When NaTaSe$_{2}$ (space group P6$_{3}$/mmc, hexagonal) is calculated with HSE06, the theoretical band gap is 0.91 eV.

When CoCr5O9 (space group P-1) is calculated with r2SCANh, the theoretical minimum vertical gap between the valence and conduction bands is 3.18 eV and the mass density is 5.45 g/cc.

We ran r2SCAN on W$_{7}$Al (space group Im-3m, cubic) (remark: the magnetic order is undecided) and found that its magnetic moment is 0.04 μB per atom.

We ran vdW-DF-cx on LiSmS$_{2}$ (space group P-3m1, trigonal) (remark: 4f moments left out) and found that its magnetic moment is 0.00 μB per atom.

When K3Mg2Ti2F13 (space group Immm) is calculated with r2SCAN+U, the theoretical band gap is 2.09 eV.

When KAg$_{2}$BS$_{3}$ (space group P2/c, monoclinic) is calculated with r2SCAN+rVV10, the average volume per atom is 20.8 Å³/atom.

We ran HSE06 on PtSi$_{4}$P$_{2}$ (space group C2/m, monoclinic) and found that its average volume per atom is 17.3 Å³/atom.

When Ca$_{2}$CdAs$_{2}$ (space group Cmc2$_{1}$, orthorhombic) is calculated with r2SCAN, the enthalpy of formation is -1.12 eV/atom.

We ran r2SCAN with spin-orbit coupling in second variation on L10 MnGa (space group P4/mmm) and found that its orbital magnetic moment of the most magnetic atom (r2SCAN) is 0.006 Bohr magnetons.

When ordered Mg$_{0.25}$Hg$_{0.75}$Se (space group P-43m, cubic) is calculated with r2SCAN+rVV10, the enthalpy of formation is -0.52 eV/atom.

We ran r2SCAN+U+rVV10 on scacchite (MnCl$_{2}$) and found that its site magnetic moment (max.) is 4.50 Bohr magnetons, its magnetisation μ$_{0M}$ is 0.00 T and its energy of the lowest non-ferromagnetic order relative to the ferromagnetic state is -1 meV per magnetic atom.

We ran PBEsol on Pr$_{2}$MgO$_{4}$ (space group Cmce, orthorhombic) and found that its average volume per atom is 13.2 Å³/atom.

We ran r2SCAN on LuSc2Ni3Pb3 (space group Amm2) and found that its average volume per atom is 18.9 Å³/atom.

We ran HSEsol on CsBi2Br7 (space group P-1) and found that its theoretical band gap is 3.73 eV.

We ran PBE on Cu3Au-type MnPt$_{3}$ and found that its mass density is 17.56 g/cc, its E$_{hull}$ (compound itself excluded from the hull) is -49 meV/atom, its crystal binding energy relative to isolated atoms is 5.47 eV/atom and its total density of states (TDOS) at E$_{F}$ is 0.78 per eV per atom.

When Rb2AgAuBr6 (space group C2/m) is calculated with HSEsol, the magnetic moment is 0.00 μB per atom.